First-principles data

[LDA] InAlS3 in #160, (0001) in-plane biaxial strain of +0.75%: strain-induced change in total energy = 0.903 meV atom⁻¹, average of the two in-plane principal stresses (tension taken as positive) = 0.967 GPa
[SOGGA] kesterite Ag2ZnSnTe4, +2.25% biaxial (001) strain at constant perpendicular cell length: lowest zone-center optical phonon frequency (negative if imaginary) = 32.96 cm-1
[PET-OMat-S (machine-learned potential)] CsNaHgTe2 in #119: mean atomic volume = 37.9 Å³ per atom
[LDA] MgBi2ZrO6 in #148: theoretical lowest direct band-gap energy E_dir = 2.591 eV
[rVV10] GeSeS in #10, lattice parameters set to SiSeS values: lowest zone-center optical phonon frequency (negative if imaginary) = 78.64 cm-1
[GGA-PBEsol] YBO3 in #11 (remark: without LO-TO splitting): ω_max(Γ) = 1302 cm-1
[GGA-PBEsol] SrMn2Sb2 in #164 (remark: not the ground state): lowest zone-center optical phonon frequency (negative if imaginary) = 24.86 cm-1
[HSE] Gd3ScO in #221, under 6 GPa (remark: not the ground state; without LO-TO splitting): ω_max(Γ) = 323 cm-1